First-principles data

With HSE, we obtain for an O atom (bonded to 2 Si at 1.65 to 1.66 Å with an angle of 160°; 2.7 Å from the defect's centre; 2.4 Å into the amorphous SiO2 from the Si0.75Ge0.25/SiO2 interface at the channel's upper face) at a Si dangling bond (backed by one Ge, one O and one Si) with added OH (charge 0; 0.2 Å into the amorphous SiO2 from the Si0.75Ge0.25/SiO2 interface at the channel's upper face) in a stack of HfO2/SiO2/Si0.75Ge0.25(001) (channel strained to Si) (remark: one small model of the interface; the alloy is an ordered stand-in) an IAO atomic charge of oxygen in the electronic ground state of -0.91 e.